Computed values

Calculations on the (001) surface of ScIrAl2 (Cmcm) (7.0 Å film) with hybrid DFT (HSE06) yield a D(E) averaged from about 0.2 eV below to about 0.2 eV above E_F of 0.340 states/eV per atom.
With hybrid DFT (HSE06), we obtain for the (110) surface of CrFeSb4 (P2/m) (8.3 Å film) a D(E) averaged from about 0.2 eV below to about 0.2 eV above E_F of 0.135 states/eV per atom, a degree of spin polarisation around E_F of 53.27 % and a largest atomic spin magnetic moment of 3.755 μ_B.
Calculations on the (111) surface of L12 TiAl3 (Pm-3m) (11.4 Å film) with rev-vdW-DF2 yield a D(E) averaged from about 0.2 eV below to about 0.2 eV above E_F of 0.378 states/eV per atom.
With DFT (LDA), we obtain for the (10-10) surface of V5Cr (P63/mmc) (12.8 Å film) a D(E) averaged from about 0.2 eV below to about 0.2 eV above E_F of 1.002 states/eV per atom.
With v2-sregTM, we obtain for MgScCuZn (F-43m) a D(E) averaged from about 0.2 eV below to about 0.2 eV above E_F of 0.526 states/eV per atom and a Fermi-surface average of v_F of 5.311 10⁵ m/s.
Calculations on the (010) SrZn2Sn2 surface (P21/m) (9.0 Å slab) with PBEsol+D3(BJ) yield a D(E) averaged from about 0.2 eV below to about 0.2 eV above E_F of 0.327 states/eV per atom.
With hybrid DFT (HSE06), we obtain for FeCoSb4 (P2/m) a D(E) averaged from about 0.2 eV below to about 0.2 eV above E_F of 0.111 states/eV per atom, a degree of spin polarisation around E_F of 29.80 % and a largest atomic spin magnetic moment of 1.321 μ_B.
Calculations on the (001) Zr2CoGe surface (P21/m) (20.6 Å slab) with SOGGA yield a D(E) averaged from about 0.2 eV below to about 0.2 eV above E_F of 0.955 states/eV per atom.
Calculations on the (10-10) surface of ScNb2B6 (P6/mmm) (9.3 Å film) with r²SCAN+D3(BJ) yield a D(E) averaged from about 0.2 eV below to about 0.2 eV above E_F of 0.306 states/eV per atom.
Calculations on the (11-20) Mg3TiRh4 surface (R-3m) (4.3 Å slab) with DFT-PBEsol yield a D(E) averaged from about 0.2 eV below to about 0.2 eV above E_F of 0.757 states/eV per atom.
Calculations on the (001) surface of In4GeS3 (Pmmn) (8.5 Å film) with DFT (LDA) yield a D(E) averaged from about 0.2 eV below to about 0.2 eV above E_F of 0.187 states/eV per atom.
Calculations on the (10-10) Sc3MnAl3Si2 surface (P-62m) (22.8 Å slab) with hybrid DFT (HSE06) (remark: not the ground state) yield a D(E) averaged from about 0.2 eV below to about 0.2 eV above E_F of 0.371 states/eV per atom, a degree of spin polarisation around E_F of -24.82 % and a largest atomic spin magnetic moment of 3.521 μ_B.
With BEEF-vdW, we obtain for the (100) surface of SrLa4Pt4 (I4/m) (19.1 Å film) a D(E) averaged from about 0.2 eV below to about 0.2 eV above E_F of 0.674 states/eV per atom.
Calculations on WAl (P4/nmm) with SOGGA yield a D(E) averaged from about 0.2 eV below to about 0.2 eV above E_F of 0.475 states/eV per atom and a Fermi-surface average of v_F of 4.241 10⁵ m/s.
Calculations on Co2TlSe2 (I4/mmm) with DFT (LDA) yield a D(E) averaged from about 0.2 eV below to about 0.2 eV above E_F of 0.887 states/eV per atom, a degree of spin polarisation around E_F of 8.72 % and a largest atomic spin magnetic moment of 0.628 μ_B. When it is measured, the ordered moment is 0.46 μB (for Co, incommensurate helical structure, moments in ab-plane, neutron diffraction).
Calculations on the (101) surface of Cr2Rh3Zn (P4/mmm) (5.7 Å film) with DFT-PBEsol yield a D(E) averaged from about 0.2 eV below to about 0.2 eV above E_F of 1.340 states/eV per atom, a degree of spin polarisation around E_F of 53.14 % and a largest atomic spin magnetic moment of 3.161 μ_B.
Calculations on the (10-10) Zr2Fe3Si surface (P63/mmc) (8.5 Å slab) with HISS yield a D(E) averaged from about 0.2 eV below to about 0.2 eV above E_F of 0.382 states/eV per atom, a degree of spin polarisation around E_F of -8.10 % and a largest atomic spin magnetic moment of 3.257 μ_B.
With DFT-PBEsol, we obtain for Pt4ZnAl3 (I4/mmm) a D(E) averaged from about 0.2 eV below to about 0.2 eV above E_F of 0.362 states/eV per atom.
Calculations on the (001) Mo2Rh2Pt5 surface (C2/m) (15.6 Å slab) with DFT (LDA) yield a D(E) averaged from about 0.2 eV below to about 0.2 eV above E_F of 1.094 states/eV per atom.
Calculations on the (010) surface of iron diantimonide (FeSb2) (Pnnm) (16.1 Å slab) with DFT-PBEsol (remark: doubtful) yield a D(E) averaged from about 0.2 eV below to about 0.2 eV above E_F of 0.667 states/eV per atom.
Calculations on the (110) Hf3Zn2 surface (P4/mmm) (4.6 Å slab) with DFT-PBEsol yield a D(E) averaged from about 0.2 eV below to about 0.2 eV above E_F of 1.219 states/eV per atom.
With DFT-PBEsol, we obtain for Ga3Al2PSb4 (R3m) a D(E) averaged from about 0.2 eV below to about 0.2 eV above E_F of 0.039 states/eV per atom, a G_H of 30.90 GPa, a VRH Young's modulus of 78.30 GPa, a single-crystal elastic constant C11 of 99.74 GPa, a single-crystal elastic constant C12 of 35.42 GPa and a single-crystal elastic constant C13 of 30.01 GPa.
With rMS-RPBEl, we obtain for the (100) TiAlN surface (I-4m2) (4.2 Å slab) a D(E) averaged from about 0.2 eV below to about 0.2 eV above E_F of 0.750 states/eV per atom.
Calculations on the (010) surface of NbPdSi (Pnma) (3.7 Å film) with DFT (r2SCAN) yield a D(E) averaged from about 0.2 eV below to about 0.2 eV above E_F of 0.702 states/eV per atom.
Calculations on Ti4MoC4 (I4/m) with HSEsol+SOC yield a D(E) averaged from about 0.2 eV below to about 0.2 eV above E_F of 0.342 states/eV per atom.
Calculations on the (100) surface of IrCu3 (P4/nmm) (8.0 Å film) with SG4 yield a D(E) averaged from about 0.2 eV below to about 0.2 eV above E_F of 0.635 states/eV per atom.
Calculations on the (100) surface of Pd3Cu7 (C2/m) (19.3 Å film) with r²SCAN+SOC yield a D(E) averaged from about 0.2 eV below to about 0.2 eV above E_F of 0.291 states/eV per atom.
With DFT (r2SCAN), we obtain for the (11-20) SrMgPdAg surface (R3m) (4.6 Å slab) a D(E) averaged from about 0.2 eV below to about 0.2 eV above E_F of 0.374 states/eV per atom.
With DFT (r2SCAN), we obtain for the (110) TaNb9 surface (P4/mmm) (9.2 Å slab) a D(E) averaged from about 0.2 eV below to about 0.2 eV above E_F of 1.274 states/eV per atom.
With TASK, we obtain for a (10-10)-oriented film of Mg3Y3Ir2Au (slab thickness of about 13 Å, indexed in the ordered cell, Y atoms nearest the surface replaced with Sc) a D(E) averaged from about 0.2 eV below to about 0.2 eV above E_F of 0.551 states/eV per atom.
Calculations on the (110) V2Sn surface (I4/mmm) (9.1 Å slab) with DFT (LDA) yield a D(E) averaged from about 0.2 eV below to about 0.2 eV above E_F of 1.286 states/eV per atom.
With optB88-vdW, we obtain for the (110) Ni7Zn3 surface (C2/m) (10.3 Å slab) a D(E) averaged from about 0.2 eV below to about 0.2 eV above E_F of 1.069 states/eV per atom, a degree of spin polarisation around E_F of -47.27 % and a largest atomic spin magnetic moment of 0.510 μ_B.